Computed values

Ta2YK3O8 (P-3m1, no. 164); r²SCAN; computed VBM–CBM gap: 5.0 eV
In3AuMg12 (P4/mmm, no. 123); r²SCAN; average Bader charge of Mg: 1.17 e; average Bader charge of Au: -4.15 e; average Bader charge of In: -3.30 e
Au6Ag6Sr (Immm, no. 71); r²SCAN; absorptive part ε2 of the interband dielectric function averaged from 800 to 2500 nm: 36
Sc6Zn23Si (Fm-3m); r²SCAN; Sc 3d PDOS at EF (states/eV/Sc atom): 0.75; Zn 3d PDOS at EF (states/eV/Zn atom): 0.007; Si 3p PDOS at EF (states/eV/Si atom): 0.10
GaCu2AgTe4 (I-42m, no. 121); r²SCAN+rVV10; n(Ag 4d) per atom summed over filled states: 9.8; occupied Ag 4d band centre relative to EF: -4.27 eV; n(Cu 3d) per atom summed over filled states: 9.7; occupied Cu 3d band centre relative to EF: -2.57 eV; n(Ga 4s) per atom summed over filled states: 1.2; occupied Ga 4s band centre relative to EF: -7.08 eV
ordered EuI0.5Br1.5 (P6_3mc, no. 186); r²SCAN+rVV10; effective mass of electrons: 0.72 m_0
strontium orthostannate (P4_2/ncm, no. 138); r²SCAN; electron density-of-states effective mass: 0.40 m_0; effective DOS Nc (T = 300 K): 6.5e+18 cm⁻³; energy separation to the next conduction band: 0.55 eV; hole effective mass: 5.0 m_0; m*_DOS,h: 5.4 m_0; effective density of states in the valence band at 300 K: 3.1e+20 cm⁻³
In5Ga5Bi (P-6m2); r²SCAN; bare intraband plasma frequency ħω_p: 6.19 eV; lowest of the three principal unscreened plasma energies: 5.01 eV; energy of the lowest-lying plasmon: 12.14 eV; plasmonic figure of merit −ε′/ε″ at 633 nm: 1.2; solar absorptance of an opaque sample: 18 %; fraction of daylight transmitted by a 10-nm-thick film: 11 %
Hg3Rb2Cl8 (C2/m, no. 12); r²SCAN with spin–orbit coupling; spin-orbit-induced spin splitting in the valence band: 0.00 meV; spin-splitting parameter α of the valence band: 0.00 eV Å; conduction-band spin splitting: 0.00 meV; CB spin-splitting coefficient α: 0.00 eV Å
HfCr2Al4 (I4/mmm); r²SCAN; imaginary part of the interband dielectric function at 0.5 eV: 60; imaginary part of the interband dielectric function at 0.75 eV: 39; imaginary part of the interband dielectric function at 1 eV: 29; imaginary part of the interband dielectric function at 1.25 eV: 25; imaginary part of the interband dielectric function at 1.5 eV: 28; imaginary part of the interband dielectric function at 2 eV: 23
Mg4Ni3Pd (R-3m); r²SCAN; EFG Vzz (Pd): -0.46 ×10²¹ V/m²; EFG asymmetry parameter η at the Pd site: 0.00; Pd NQCC (absolute value): 7.33 MHz; highest Pd NQR frequency: 2.20 MHz
Ba3Ir2Ga (P21/c); r²SCAN; Ba 5d PDOS at EF (states/eV/Ba atom): 0.36; Ir 5d PDOS at EF (states/eV/Ir atom): 0.38; Ga 4s PDOS at EF (states/eV/Ga atom): 0.035; Ga 4p PDOS at EF (states/eV/Ga atom): 0.55
YSbOSe2 (P4/nmm, no. 129); r²SCAN+rVV10; R(450 nm): 41 %; R(550 nm): 45 %; R(633 nm): 55 %; R(650 nm): 56 %
AsOF (Pna2_1, no. 33); r²SCAN with spin–orbit coupling; spin-orbit-induced spin splitting in the valence band: 0.00 meV; conduction-band spin splitting: 6 meV
Rb2MoIBr5 (I4mm); r²SCAN+U+rVV10; modulus of the Mo atomic spin moment with SO coupling: 1.59 Bohr magnetons
Co5V4As5 (I-4, no. 82); r²SCAN; ΔHf: -0.4 eV/atom
Rh5Y (P6/mmm, no. 191); r²SCAN; imaginary part of the interband dielectric function at 0.5 eV: 120; imaginary part of the interband dielectric function at 0.75 eV: 83; imaginary part of the interband dielectric function at 1 eV: 53; imaginary part of the interband dielectric function at 1.25 eV: 36; imaginary part of the interband dielectric function at 1.5 eV: 33; imaginary part of the interband dielectric function at 2 eV: 21
InZrAg2 (P4mm, no. 99); r²SCAN; EFG Vzz (Zr): 4.53 ×10²¹ V/m²; EFG asymmetry parameter η at the Zr site: 0.00; Zr NQCC (absolute value): 19.3 MHz; highest Zr NQR frequency: 5.78 MHz; EFG Vzz (In): -3.39 ×10²¹ V/m²; EFG asymmetry parameter η at the In site: 0.00
Ba2Au2In3 (C2/m); r²SCAN; computed VBM–CBM gap: 0.0 eV
Pd7As2Se2 (C2/m); r²SCAN; CIE L*: 77; CIELAB a*: 2; CIELAB b*: 4; C* value in CIELAB color space: 5
Zn11AgCa (C2/m, no. 12); r²SCAN; n(Ag 4d) per atom summed over filled states: 9.8; occupied Ag 4d band centre relative to EF: -5.67 eV; n(Zn 3d) per atom summed over filled states: 10; occupied Zn 3d band centre relative to EF: -7.68 eV
Ga2Au7CuSb2 (I4/mmm, no. 139), 121Sb Mössbauer spectrum; r²SCAN; Sb Mössbauer isomer shift with respect to InSb: -2.46 mm/s; Sb quadrupole coupling constant: 2.29 mm/s; EFG Vzz (Sb): -5.22 ×10²¹ V/m²; EFG asymmetry parameter η at the Sb site: 0.02
Tl2Ca(CO3)2 (R-3m); r²SCAN+rVV10 shifted to the HSE06 gap; photon energy hν at the 1 per micron onset of direct absorption: 4.95 eV; computed energy difference ΔE (absorption onset minus band gap): 0.02 eV; photon energy hν at the 10 per micron onset of direct absorption: 5.00 eV; direct absorption coefficient at 589 nm: 0.00 per μm; ideal solar cell efficiency for a 0.5 μm thick absorber with direct absorption only: 0.0 %
NbBi3O7 (P-1, no. 2); r²SCAN; average Bader charge of Bi: 1.96 e; average Bader charge of Nb: 2.89 e; average Bader charge of O: -1.25 e
Ba3Li4As4 (Immm, no. 71); r²SCAN; hole effective mass along the b axis: 0.25 m_0; a-axis hole mass mh,a: 0.36 m_0; hole effective mass along the c axis: 3.8 m_0
C14H26N2O10 (P1, no. 1); r²SCAN+rVV10; mean C Bader volume: 7.0 Å3; mean H Bader volume: 4.9 Å3; mean O Bader volume: 16.9 Å3; mean N Bader volume: 8.4 Å3
Y4NiRh2 (R-3m); r²SCAN; CIE L*: 75; CIELAB a*: 3; CIELAB b*: 12; C* value in CIELAB color space: 12
WVNb (Cmme, no. 67); r²SCAN; smallest vanadium–vanadium separation d_min: 2.51 Å; minimum vanadium–tungsten bond distance d_min: 2.62 Å; smallest niobium–niobium separation d_min: 2.74 Å
Cu4Pd5V (Pmma, no. 51); r²SCAN; ΔHf: -0.2 eV/atom
CoCuK2Cl6 (P-1, no. 2); r²SCAN+U; ΔHf: -1.4 eV/atom
Bi2Ni3 (P-3m1, no. 164); r²SCAN+rVV10; mean Ni Bader volume: 12.5 Å3; mean Bi Bader volume: 28.7 Å3
Sc4MnMgS8 (R3m, no. 160); r²SCAN; bulk-to-shear modulus ratio: 3.08; longitudinal acoustic velocity: 6.20 km s⁻¹; shear sound velocity: 2.95 km s⁻¹; Debye sound velocity vD: 3.32 km s⁻¹; TD: 355 K; minimum lattice thermal conductivity κ_min: 0.87 W m-1 K-1